Simulation summary

Q: What does PBE+D3(BJ) give for Cl substituting for S (next to 3 Hf) in HfZrS2Se2 (P3m1) (under +1% of biaxial strain in the (0001) plane, 1 in 8) (remark: doubtful)?
A: The net spin magnetic moment per cell is 0.466 Bohr magnetons and the maximum atom-resolved spin moment is 0.081 Bohr magnetons.

Q: What does DFT (LDA) give for Hf-site La in tetragonal hafnium zirconium oxide (HfZrO₄) (P-4m2) (1 in 4)?
A: The net spin magnetic moment per cell is 0.996 Bohr magnetons and the maximum atom-resolved spin moment is 0.060 Bohr magnetons.

Q: What does DFT-PBEsol give for Ba-site La in hexagonal BaAlBO₃F₂ (P-62c) (16.7% La) (remark: doubtful: the moment doesn't fit the electron count, so bands are partly filled on this k-mesh)?
A: The net spin magnetic moment per cell is 0.889 Bohr magnetons and the maximum atom-resolved spin moment is 0.434 Bohr magnetons.

Task: estimate the DFT-PBEsol result for the neutral Ta self-interstitial in monoclinic barium lanthanum tantalum oxide (Ba₂LaTaO₆) (Pm) (30-atom cell).
Answer: net spin magnetic moment per cell 1 Bohr magnetons and maximum atom-resolved spin moment 0.186 Bohr magnetons

Q: What does DFT (LDA) give for a neutral missing As atom (site 1 of 3) in triclinic Al₅PSbAs₃ (P1) (30-atom cell) (remark: doubtful: the moment doesn't fit the electron count, so bands are partly filled on this k-mesh)?
A: The net spin magnetic moment per cell is 0.666 Bohr magnetons and the maximum atom-resolved spin moment is 0.123 Bohr magnetons.

Q: What does optB88-vdW give for a neutral K-on-Mg antisite in K6MgO4 (P63mc) (44-atom cell)?
A: The net spin magnetic moment per cell is 0.964 Bohr magnetons and the maximum atom-resolved spin moment is 0.211 Bohr magnetons.

Task: estimate the PW91 result for Zn-site Cu in tetragonal magnesium zinc oxide (MgZnO₂) (P4/mmm) (under -1.5% of biaxial strain in the (001) plane, 1 in 8).
Answer: net spin magnetic moment per cell 1 Bohr magnetons and maximum atom-resolved spin moment 0.581 Bohr magnetons

Q: What does PBE+D3(BJ) give for a neutral Se-on-In antisite in trigonal InGa₃Se₃S (P3m1) (32-atom cell)?
A: The net spin magnetic moment per cell is 0.995 Bohr magnetons and the maximum atom-resolved spin moment is 0.282 Bohr magnetons.